[r²SCAN+rVV10] PbGe2I6 (No. 148): bulk modulus = 17 GPa
[r2SCAN] CrZrNdB6 (No. 55): bulk modulus = 211 GPa
[r²SCAN+rVV10] HgCu2SiTe3S (No. 8): bulk modulus = 60 GPa
[PBEsol] Sc4CON2 (P-3m1): bulk modulus = 188 GPa